DFT results

Task: estimate the optB88-vdW//rev-vdW-DF2 result for the reaction Si(CH3)3(N(CH3)2)* → Si(CH3)2(N(CH3)2)* + CH3* on Mo(110) (remark: the same calculation in rev-vdW-DF2 missed its lab check).
Answer: activation energy from the adsorbed reactant 0.63 eV and transition-state energy referenced to the vapour-phase reactant -0.54 eV

Task: estimate the r2SCAN+rVV10//rev-vdW-DF2 result for cyclo[CCHCHCHCH]* ⟶ CHCHCHCHC* on TiN(100) with mixed N/Ti termination (remark: the same calculation in rev-vdW-DF2 missed its lab check).
Answer: activation energy from the adsorbed reactant 1.93 eV

Q: What does optB88-vdW//rev-vdW-DF2 give for the elementary step AlHF₂* → AlF₂* + H* at the Al/Co-terminated (110) surface of CoAl (remark: the same calculation in rev-vdW-DF2 missed its lab check)?
A: The activation energy from the adsorbed reactant is 0.04 eV and the transition-state energy referenced to the vapour-phase reactant is -2.56 eV.

Task: estimate the rev-vdW-DF2 result for the reaction RuO2* → RuO* + O* on Ru(0001) precovered with 3.9 C per nm² (1.02 nm² cell) (remark: this method missed its lab check on clean surfaces' barriers; the search may have missed a lower arrangement of the layer).
Answer: activation energy from the adsorbed reactant 0.36 eV

Task: estimate the rev-vdW-DF2 result for the elementary step CH₃N(CH)CH₂* → CH₃N(CH)CH* + H* at the Al/Rh-terminated (110) surface of RhAl (remark: this method missed its lab check).
Answer: activation energy from the adsorbed reactant 0.75 eV

Q: What does optB88-vdW//rev-vdW-DF2 give for the reaction Al(CH3)2ClI* → Al(CH3)2Cl* + I* on Al-terminated γ-TiAl(110) (remark: the same calculation in rev-vdW-DF2 missed its lab check)?
A: The activation energy from the adsorbed reactant is 0.59 eV.

Q: What does rev-vdW-DF2 give for the dissociation of adsorbed H₂ into 2 H adatoms on Rh(111) with CH₂CHCH₂ preadsorbed at 2.0 nm⁻² (simulation cell of 1.01 nm² in the surface plane) (remark: this method missed its lab check on clean surfaces' barriers; it may split as it lands)?
A: The activation energy from the adsorbed reactant is 0.01 eV.

Task: estimate the RPBE//rev-vdW-DF2 result for breakdown of IrCl(CO)₂ already adsorbed on iridium (111) into IrCl(CO)* and CO*.
Answer: activation energy from the adsorbed reactant 0.41 eV

Q: What does rev-vdW-DF2 give for the reaction SiI3CH2CHCH2* → SiI2CH2CHCH2* + I* on Si-terminated NiSi2(111) (remark: this method missed its lab check)?
A: The activation energy from the adsorbed reactant is 0.58 eV and the transition-state energy referenced to the vapour-phase reactant is -0.73 eV.

Task: estimate the optB88-vdW//rev-vdW-DF2 result for dissociation of adsorbed CH₃CH into CH₃C* and H* on Si-terminated TaSi₂(10-12) (remark: the same calculation in rev-vdW-DF2 missed its lab check).
Answer: activation energy from the adsorbed reactant 0.50 eV

Task: estimate the rev-vdW-DF2 result for SiClOH* dissociation to SiOH* and Cl* on Mo/Si-terminated t-MoSi₂(110) (remark: this method missed its lab check; the top lies below the separated reactants or products).
Answer: activation energy from the adsorbed reactant -0.01 eV

Q: What does rev-vdW-DF2 give for dissociation of adsorbed AlH(CH₃)₂Cl into Al(CH₃)₂Cl* and H* on Al-terminated RuAl(100) (remark: this method missed its lab check)?
A: The activation energy from the adsorbed reactant is 0.70 eV.

Q: What does optB88-vdW//rev-vdW-DF2 give for the transfer of one bromine atom from adsorbed MoO₂(NH)Br₂ to the Mo/N-terminated β-Mo₂N(001) surface to leave adsorbed MoO₂(NH)Br (remark: the same calculation in rev-vdW-DF2 missed its lab check)?
A: The activation energy from the adsorbed reactant is 0.02 eV.

Q: What does optB88-vdW//rev-vdW-DF2 give for the dissociation of adsorbed SiH₂Cl₂ into adsorbed SiH₂Cl and Cl on Co/Si-terminated CoSi(100) with 20.5 preadsorbed Co atoms per nm² (simulation cell of 1.17 nm² in the surface plane) (remark: the same calculation in rev-vdW-DF2 missed its lab check on clean surfaces' barriers; it may split as it lands; the saddle is mainly another motion than the bond's breaking; further bonds break past the saddle)?
A: The activation energy from the adsorbed reactant is 0.07 eV.

Q: What does optB88-vdW//rev-vdW-DF2 give for the reaction Pt(CO)2* → Pt(CO)* + CO* on Si-terminated PtSi(011) (axes b < a < c) (remark: the same calculation in rev-vdW-DF2 missed its lab check)?
A: The activation energy from the adsorbed reactant is 0.60 eV.

Task: estimate the rev-vdW-DF2 result for the dissociation of adsorbed CH₃NCH into adsorbed CH₃N and CH on Si-terminated ZrSi₂(021) (lattice parameters c < a < b) (remark: this method missed its lab check).
Answer: activation energy from the adsorbed reactant 0.90 eV

Q: What does rev-vdW-DF2 give for the reaction Cu(P(CH3)3)(acac)* → Cu(P(CH3)3)* + acac* on Cu(111) (acac: acetylacetonate) (remark: this method missed its lab check)?
A: The activation energy from the adsorbed reactant is 0.37 eV and the transition-state energy referenced to the vapour-phase reactant is -1.43 eV.

Task: estimate the RPBE//rev-vdW-DF2 result for cyclo[CH₂CH₂CH₂CH₂CH₂CH]* → cyclo[CH₂CH₂CH₂CH₂CHCH]* + H* on Si-terminated C54-TiSi₂(111).
Answer: activation energy from the adsorbed reactant 1.57 eV

Q: What does r2SCAN+rVV10//rev-vdW-DF2 give for the elementary step Ir(CH₂CHCH₂)₃* → Ir(CH₂CHCH₂)₂* + CH₂CHCH₂* on IrAl(110) with mixed Al/Ir termination (remark: the same calculation in rev-vdW-DF2 missed its lab check; only an estimate, as no saddle converged)?
A: The activation energy from the adsorbed reactant is 0.76 eV and the transition-state energy referenced to the vapour-phase reactant is -0.22 eV.

Q: What does RPBE//rev-vdW-DF2 give for the reaction Ir(acac)2* → Ir(acac)* + acac* on Si-terminated IrSi(011) (axes b < a < c) (acac: acetylacetonate)?
A: The activation energy from the adsorbed reactant is 0.36 eV.

Task: estimate the optB88-vdW//rev-vdW-DF2 result for SiHCH₃* dissociation to CH₃* + SiH* on Si-terminated WSi₂(112) (tetragonal phase) (remark: the same calculation in rev-vdW-DF2 missed its lab check; the surface itself rearranges).
Answer: activation energy from the adsorbed reactant 1.17 eV

Q: What does rev-vdW-DF2 give for the TiSi(210) surface reaction SiBr₃* → SiBr₂* + Br* (Si-terminated slab, cell edges b < c < a) (remark: this method missed its lab check)?
A: The activation energy from the adsorbed reactant is 0.07 eV.

Task: estimate the rev-vdW-DF2 result for the reaction NiO(dmap)* → Ni(dmap)* + O* on Ni(111) (dmap: 1-dimethylamino-2-propoxide) (remark: this method missed its lab check).
Answer: activation energy from the adsorbed reactant 0.32 eV

Task: estimate the rev-vdW-DF2 result for the decomposition of adsorbed SiI₂OCH(CH₂N(CH₃)₂)(CH₃) to adsorbed dmap and SiI₂ on Ni-terminated δ-phase Ni₂Si(100) (lattice parameters b < a < c) (dmap: 1-dimethylamino-2-propoxide) (remark: this method missed its lab check; a lower path, on which other bonds change too, may exist).
Answer: activation energy from the adsorbed reactant 1.24 eV

Q: What does r2SCAN+rVV10//rev-vdW-DF2 give for the surface reaction SiHOCH(CH₂N(CH₃)₂)(CH₃)(ads) → dmap(ads) + SiH(ads) on Ni/Si-terminated NiSi(111) (dmap: 1-dimethylamino-2-propoxide) (remark: the same calculation in rev-vdW-DF2 missed its lab check; the surface itself rearranges; the saddle has no imaginary mode on a rigid slab; the barrier may be too low, as DFT didn't follow the whole path)?
A: The activation energy from the adsorbed reactant is 0.01 eV.

Task: estimate the r2SCAN+rVV10//rev-vdW-DF2 result for CH₃OH* → CH₃O* + H* on W(110) (remark: the same calculation in rev-vdW-DF2 missed its lab check).
Answer: activation energy from the adsorbed reactant 0.31 eV and transition-state energy referenced to the vapour-phase reactant -0.74 eV

Q: What does RPBE//rev-vdW-DF2 give for the reaction HMe-amd* → Me-amd* + H* on Al/Sc-terminated Al3Sc(111) (HMe-amd: N,N'-dimethylacetamidine, Me-amd: N,N'-dimethylacetamidinate)?
A: The activation energy from the adsorbed reactant is 0.44 eV and the transition-state energy referenced to the vapour-phase reactant is 0.21 eV.

Q: What does rev-vdW-DF2 give for dissociation of adsorbed SiCl₂F₂ into SiClF₂* and Cl* on Si-terminated NbSi₂(10-12) (remark: this method missed its lab check)?
A: The activation energy from the adsorbed reactant is 0.41 eV and the transition-state energy referenced to the vapour-phase reactant is 0.08 eV.

Q: What does rev-vdW-DF2 give for dissociation of adsorbed AlClF into AlF* and Cl* on Al-terminated Al₃Ta(110) (remark: this method missed its lab check)?
A: The activation energy from the adsorbed reactant is 0.72 eV.

Task: estimate the RPBE//rev-vdW-DF2 result for O loss from CH₃O* to give CH₃* and O* on the N-terminated (10-11) facet of epsilon-TaN.
Answer: activation energy from the adsorbed reactant 1.20 eV